the reaction RuCp2* + H* → Ru(Cp)* + CpH* on Al-terminated RuAl(100) precovered with 16.1 H per nm², 1.61 nm² cell by harmonic transition-state theory on optB88-vdW//rev-vdW-DF2 (remark: the same calculation in rev-vdW-DF2 missed its lab check on clean surfaces' barriers; the layer rearranges into a higher form than its reference, and a lower one may exist; DFT didn't follow the whole path; may be too fast, as any rise to the separated fragments isn't counted) → log10 of the forward rate constant in s⁻¹ (200 °C, per site at unit coverages) -3.2, log10 of the forward rate constant in s⁻¹ (300 °C, per site at unit coverages) -0.5, log10 of the forward rate constant in s⁻¹ (400 °C, per site at unit coverages) 1.4
the reaction Ni(iPr-amd)2* → Ni(CH3CH(CH2)NC(CH3)NCH(CH3)CH3)(iPr-amd)* + H* on Al/Ni-terminated NiAl(110) precovered with 1.8 CH3CH(CH2)CH3 per nm², 1.64 nm² cell, iPr-amd: N,N'-diisopropylacetamidinate by harmonic transition-state theory on optB88-vdW//rev-vdW-DF2 (remark: the same calculation in rev-vdW-DF2 missed its lab check on clean surfaces' barriers; may be too fast, as any rise to the separated fragments isn't counted) → log10 of the forward rate constant in s⁻¹ (200 °C) 2.0, log10 of the forward rate constant in s⁻¹ (300 °C) 3.9, log10 of the forward rate constant in s⁻¹ (400 °C) 5.3
reaction Mo((CH₃)₃CN)2(N(CH₃)₂)2* → Mo(CH₃C(CH₂)(CH₃)N)((CH₃)₃CN)(N(CH₃)₂)2* + H* on Mo(110) precovered with 4.6 CO per nm², 1.75 nm² cell by harmonic transition-state theory on RPBE//rev-vdW-DF2 (remark: may be too fast, as any rise to the separated fragments isn't counted) → log10 of the forward rate constant in s⁻¹ (200 °C) 4.5, log10 of the forward rate constant in s⁻¹ (300 °C) 6.0, log10 of the forward rate constant in s⁻¹ (400 °C) 7.0
the reaction Al(CH3)Cl* → AlCl* + CH3* on Al-terminated D023-ZrAl3(110) by harmonic transition-state theory on RPBE//rev-vdW-DF2 → log10 of the forward rate constant in s⁻¹ (200 °C) 7.9, log10 of the forward rate constant in s⁻¹ (300 °C) 8.7, log10 of the forward rate constant in s⁻¹ (400 °C) 9.2, log10 of the backward rate constant in s⁻¹ (300 °C, per site at unit coverages) 11.0
surface dissociation step CH₃C(CH₂)NCCHN* + * → CH₃C(CH)NCCHN* + H* on Co/Si-terminated CoSi₂(110) by harmonic transition-state theory on optB88-vdW//rev-vdW-DF2 (remark: the same calculation in rev-vdW-DF2 missed its lab check on barriers) → log10 of the forward rate constant in s⁻¹ (200 °C) 10.4, log10 of the forward rate constant in s⁻¹ (300 °C) 10.9, log10 of the forward rate constant in s⁻¹ (400 °C) 11.3, log10 of the backward rate constant in s⁻¹ (300 °C, per site at unit coverages) 9.5
elementary step *ZnF + *H → *Zn + *HF over Pt(111) by harmonic transition-state theory on rev-vdW-DF2 (remark: this method missed its lab check on barriers; the path's real top is probably higher; only an estimate, as no saddle converged) → log10 of the forward rate constant in s⁻¹ (200 °C, per site at unit coverages) 6.3, log10 of the forward rate constant in s⁻¹ (300 °C, per site at unit coverages) 7.9, log10 of the forward rate constant in s⁻¹ (400 °C, per site at unit coverages) 8.8, log10 of the backward rate constant in s⁻¹ (300 °C, per site at unit coverages) 13.0
the reaction HF* + O* → OH* + F* on Al/Cu-terminated η2-CuAl(001) (axes b < c < a) by harmonic transition-state theory on optB88-vdW//rev-vdW-DF2 (remark: the same calculation in rev-vdW-DF2 missed its lab check on barriers) → log10 of the forward rate constant in s⁻¹ (200 °C, per site at unit coverages) 12.0, log10 of the forward rate constant in s⁻¹ (300 °C, per site at unit coverages) 12.1, log10 of the forward rate constant in s⁻¹ (400 °C, per site at unit coverages) 12.3, log10 of the backward rate constant in s⁻¹ (300 °C, per site at unit coverages) -2.2
reaction Ni(Me-amd)* → Ni* + Me-amd* on Si-terminated NiSi2(111) precovered with 5.2 CH3 per nm², 1.15 nm² cell, Me-amd: N,N'-dimethylacetamidinate by harmonic transition-state theory on rev-vdW-DF2 (remark: this method missed its lab check on clean surfaces' barriers; the barrier may be too high, as the path starts above the reactants' lowest state; the saddle has no imaginary mode on a rigid slab) → log10 of the forward rate constant in s⁻¹ (200 °C) -2.5, log10 of the forward rate constant in s⁻¹ (300 °C) 0.2, log10 of the forward rate constant in s⁻¹ (400 °C) 2.1, log10 of the backward rate constant in s⁻¹ (300 °C, per site at unit coverages) 2.7
the reaction Rh(C2H4)2(acac)* → Rh(CH3C(O)CHC(CH2)O)(C2H4)2* + H* on Rh(211) precovered with 1.7 acac per nm², 1.78 nm² cell, acac: acetylacetonate by harmonic transition-state theory on r2SCAN+rVV10//rev-vdW-DF2 (remark: the same calculation in rev-vdW-DF2 missed its lab check on clean surfaces' barriers; the slab's lower magnetic state isn't used; may be too fast, as any rise to the separated fragments isn't counted) → log10 of the forward rate constant in s⁻¹ (200 °C) 7.0, log10 of the forward rate constant in s⁻¹ (300 °C) 8.1, log10 of the forward rate constant in s⁻¹ (400 °C) 8.9
decomposition of MoOCl₄* to MoOCl₃* + Cl* over silicon-terminated Mo₃Si(110) with preadsorbed oxygen (14.8 atoms/nm²), 1.35 nm² cell by harmonic transition-state theory on rev-vdW-DF2 (remark: this method missed its lab check on clean surfaces' barriers; the surface itself rearranges; an adsorbed state may be short-lived; only a state on top of the layer, and a chemisorbed one may have been missed; it may split as it lands; the layer has a lower arrangement that the search missed; the layer rearranges into a higher form than its reference, and a lower one may exist; may be too fast, as any rise to the separated fragments isn't counted) → log10 of the forward rate constant in s⁻¹ (200 °C) 5.0, log10 of the forward rate constant in s⁻¹ (300 °C) 6.2, log10 of the forward rate constant in s⁻¹ (400 °C) 7.1
bond scission of adsorbed CH₃Cl that gives CH₃* and Cl* on copper (111) by harmonic transition-state theory on optB88-vdW//rev-vdW-DF2 (remark: the same calculation in rev-vdW-DF2 missed its lab check on barriers) → log10 of the forward rate constant in s⁻¹ (200 °C) 6.1, log10 of the forward rate constant in s⁻¹ (300 °C) 7.4, log10 of the forward rate constant in s⁻¹ (400 °C) 8.4, log10 of the backward rate constant in s⁻¹ (300 °C, per site at unit coverages) 1.6, log10 of the reaction probability per collision from the gas (300 °C) -4.2
dissociation of adsorbed SiF₂CH₃ into SiFCH₃* and F* on Si-terminated t-WSi₂(112) (tetragonal) by harmonic transition-state theory on r2SCAN+rVV10//rev-vdW-DF2 (remark: the same calculation in rev-vdW-DF2 missed its lab check on barriers; the surface itself rearranges; the barrier may be far too high, as the top wasn't joined to the reactant; no saddle, as the path falls straight to the products) → log10 of the forward rate constant in s⁻¹ (300 °C) 9.3
reaction Cu(dmap)2* → Cu(dmap)* + dmap* on Al/Cu-terminated θ-CuAl2(101), dmap: 1-dimethylamino-2-propoxide by harmonic transition-state theory on RPBE//rev-vdW-DF2 (remark: a bond is so stretched that an adsorbate may be little more than its pieces; it probably has a faster way to split) → log10 of the forward rate constant in s⁻¹ (200 °C) 8.9, log10 of the forward rate constant in s⁻¹ (300 °C) 9.5, log10 of the forward rate constant in s⁻¹ (400 °C) 9.9
IrCl₃* → IrCl₂* + Cl* on Ir(111) already carrying 7.8 × 10¹⁴ CO/cm², 1.03 nm² cell by harmonic transition-state theory on RPBE//rev-vdW-DF2 (remark: the layer rearranges into a higher form than its reference, and a lower one may exist; may be too fast, as any rise to the separated fragments isn't counted) → log10 of the forward rate constant in s⁻¹ (200 °C) 6.3, log10 of the forward rate constant in s⁻¹ (300 °C) 7.4, log10 of the forward rate constant in s⁻¹ (400 °C) 8.1, log10 of the reaction probability per collision from the gas (300 °C, if the layer doesn't block it) -5.2
reaction Ru(EtCp)2* → Ru(cyclo[C(CH2CH3)CCHCHCH])(EtCp)* + H* on Ru(10-15) precovered with 1.2 (EtCp) per nm², 1.69 nm² cell by harmonic transition-state theory on r2SCAN+rVV10//rev-vdW-DF2 (remark: the same calculation in rev-vdW-DF2 missed its lab check on clean surfaces' barriers; an adsorbate's ring lies on the surface, and has nearly left its metal; an adsorbed state may be short-lived; may be too fast, as any rise to the separated fragments isn't counted) → log10 of the forward rate constant in s⁻¹ (200 °C) 9.2, log10 of the forward rate constant in s⁻¹ (300 °C) 9.8, log10 of the forward rate constant in s⁻¹ (400 °C) 10.3
the reaction NH2* → NH* + H* on Si-terminated HfSi(210) (axes b < c < a) by harmonic transition-state theory on rev-vdW-DF2 (remark: this method missed its lab check on barriers) → log10 of the forward rate constant in s⁻¹ (200 °C) 4.2, log10 of the forward rate constant in s⁻¹ (300 °C) 5.7, log10 of the forward rate constant in s⁻¹ (400 °C) 6.8, log10 of the backward rate constant in s⁻¹ (300 °C, per site at unit coverages) 0.3